Simulation summary

## Ir2In2Sr3Ba3O12 in R32
the study of doping limits (r²SCAN, against HSE06's band edges) results
p-type dopability limit above the valence band edge: -1.54 eV
E_CBM − E_pin for n-type doping: 1.72 eV

## NaB5C in P4mm
the study of doping limits (r²SCAN, against HSE06's band edges) results
p-type dopability limit above the valence band edge: -1.06 eV
E_CBM − E_pin for n-type doping: 0.66 eV
lower of the n-type and p-type doping limits: -1.06 eV

## GaCuBPO6 in Cc
the study of doping limits (r²SCAN, against HSE06's band edges) results
p-type dopability limit above the valence band edge: -0.98 eV
E_CBM − E_pin for n-type doping: 2.17 eV

## GeSb2O7 in C2/c
the study of doping limits (r²SCAN, against HSE06's band edges) results
p-type dopability limit above the valence band edge: 2.49 eV
E_CBM − E_pin for n-type doping: -0.80 eV

## chalcopyrite In0.5Al0.5As
the study of doping limits (r²SCAN+rVV10, against HSE06's band edges) results
p-type dopability limit above the valence band edge: -0.36 eV
E_CBM − E_pin for n-type doping: -0.42 eV

## AlGa3In2As6 in Pmn2_1
the study of doping limits (r²SCAN+rVV10, against HSE06's band edges) results
p-type dopability limit above the valence band edge: -0.85 eV
E_CBM − E_pin for n-type doping: -0.39 eV

## wurtzite ZnO in P63mc
the study of doping limits (r²SCAN, against HSE06's band edges) results
p-type dopability limit above the valence band edge: 0.02 eV
E_CBM − E_pin for n-type doping: -1.86 eV

## ordered MgSe0.5S0.5 in P4/mmm
the study of doping limits (r²SCAN, against HSE06's band edges) results
p-type dopability limit above the valence band edge: 0.15 eV
E_CBM − E_pin for n-type doping: -0.12 eV
larger of the n-type and p-type doping limits: 0.15 eV

## Sr3SnTe4 in R3m
the study of doping limits (r²SCAN+rVV10, against HSE06's band edges) results
p-type dopability limit above the valence band edge: -0.52 eV
E_CBM − E_pin for n-type doping: 0.45 eV

## thallium(III) phosphate (TlPO4) in I4_1/amd
the study of doping limits (r²SCAN+rVV10, against HSE06's band edges) results
p-type dopability limit above the valence band edge: 0.74 eV
E_CBM − E_pin for n-type doping: -0.30 eV

## MgSi2B12 in Pnma
the study of doping limits (r²SCAN, against HSE06's band edges) results
p-type dopability limit above the valence band edge: 0.07 eV
E_CBM − E_pin for n-type doping: 0.56 eV
lower of the n-type and p-type doping limits: 0.07 eV

## Ga2MgGeP4 in Pmn2_1
the study of doping limits (r²SCAN, against HSE06's band edges) results
p-type dopability limit above the valence band edge: 0.68 eV
E_CBM − E_pin for n-type doping: 0.73 eV
lower of the n-type and p-type doping limits: 0.68 eV